DFT results

* the reaction CH3NHCHCH2* → CH3NHCCH2* + H* on Ru(0001): harmonic transition-state theory on optB88-vdW//rev-vdW-DF2 (remark: the same calculation in rev-vdW-DF2 missed its lab check on barriers) decadic logarithm of the forward rate coefficient in s⁻¹ at 200 °C 10.5, decadic logarithm of the forward rate coefficient in s⁻¹ at 300 °C 11.0, decadic logarithm of the forward rate coefficient in s⁻¹ at 400 °C 11.4, 300 °C reverse rate constant per site at unit coverages, log10(k/s⁻¹) 7.3, log10 of the probability of reaction per surface impingement from the gas at 300 °C 0.0
* step from cyclo[C(CH$_2$CH$_3$)CHCH(O)CHCHCH]* and O* (initial state) to cyclo[C(CHCH$_3$)CHCH(O)CHCHCH]* and OH* (final state) on the Mo(111) facet: harmonic transition-state theory on optB88-vdW//rev-vdW-DF2 (remark: the same calculation in rev-vdW-DF2 missed its lab check on barriers) base-10 logarithm of the per-site forward rate constant in s⁻¹ at 200 °C and unit coverages 6.2, base-10 logarithm of the per-site forward rate constant in s⁻¹ at 300 °C and unit coverages 7.4, base-10 logarithm of the per-site forward rate constant in s⁻¹ at 400 °C and unit coverages 8.2, 300 °C reverse rate constant per site at unit coverages, log10(k/s⁻¹) 9.1